DFT results

- hydroxylated monoclinic HfO2(-111) surface (2.3 terminal OH/nm², 2.3 bridging OH/nm²), surface Hf atom (bonded to 5 O, and to O of the adsorbate; 1.5 Å below the adsorbate-free surface's top heavy atom) beside intact adsorbed butanal, surface concentration Γ = 0.76 nm⁻²: HSE06 ΔSCF on r2SCAN+rVV10 geometries (remark: its lab check passed, but had no case like this; a bond of the surface opens; less sure for a transition metal in a compound) hafnium 4f7/2 core-electron binding energy shift (ΔCEBE) from the same level in the substrate -0.12 eV